ScIn3GaN5 (R3m); LDA; hole effective mass (harmonic mean over directions) 0.535 m0
Sr$_{2}$PbS$_{3}$ (P$\bar{3}$m1); WC; hole effective mass (harmonic mean over directions) 0.438 m0
YGa$_{4}$AlAs$_{6}$ (P3m1); vdW-DF3-opt1; hole effective mass (harmonic mean over directions) 0.194 m0
CdInPSe (R3m); r2SCAN; hole effective mass (harmonic mean over directions) 0.179 m0
NaRhSe$_{2}$ (R3m); r2SCAN (remark: doubtful: two programs disagree under PBEsol); hole effective mass (harmonic mean over directions) 1.823 m0
BeCdZn$_{3}$Se$_{5}$ (Imm2); optPBE-vdW; hole effective mass (harmonic mean over directions) 0.261 m0
Ba10SbP7 (C2); r2SCAN+rVV10; hole effective mass (harmonic mean over directions) 0.684 m0; ΔH$_{mix}$ relative to Ba$_{5}$P$_{4}$ (Cmce) and Ba$_{5}$Sb$_{4}$ (Cmce) 18.78 meV/atom
YLiSTe (R-3m); r2SCAN; hole effective mass (harmonic mean over directions) 0.668 m0
BaSr5Se2Te4 (C2/m); PBEsol; hole effective mass (harmonic mean over directions) 0.371 m0; Voigt–Reuss–Hill shear modulus 22.83 GPa; VRH Young's modulus 56.94 GPa; frequency of the highest optical mode at Γ in the computed cell 148.6 1/cm; ΔH$_{mix}$ relative to Sr$_{3}$SeTe$_{2}$ (Immm) and Ba$_{3}$SeTe$_{2}$ (Immm) 5.145 meV/atom; Hill-averaged Poisson ratio 0.247
SrVNO$_{2}$ (P4mm); r2SCAN (remark: doubtful); hole effective mass (harmonic mean over directions) 1.433 m0
NaBaOH (P4/nmm); PBEsol (remark: doubtful); hole effective mass (harmonic mean over directions) 1.362 m0
Ba$_{3}$ZrSn$_{2}$O$_{9}$ (P$\bar{3}$m1); PBEsol (remark: doubtful); hole effective mass (harmonic mean over directions) 1.112 m0
Cs2MgPbTe4 (I-42m); r2SCAN; hole effective mass (harmonic mean over directions) 0.588 m0
PbTa$_{2}$O$_{6}$ (lead metatantalate) (P4/mmm); LDA (remark: doubtful); hole effective mass (harmonic mean over directions) 0.997 m0
K2PdS2 (Cmc21); r2SCAN-L (remark: doubtful); hole effective mass (harmonic mean over directions) 1.803 m0
Mg2ZnCdO4 (I-4); PBEsol; hole effective mass (harmonic mean over directions) 0.968 m0; Voigt–Reuss–Hill shear modulus 35.11 GPa; VRH Young's modulus 96.03 GPa; frequency of the highest optical mode at Γ in the computed cell 542.2 1/cm; ΔH$_{mix}$ relative to MgCdO$_{2}$ (I$\bar{4}$2d) and MgZnO$_{2}$ (I$\bar{4}$2d) 9.417 meV/atom; Hill-averaged Poisson ratio 0.368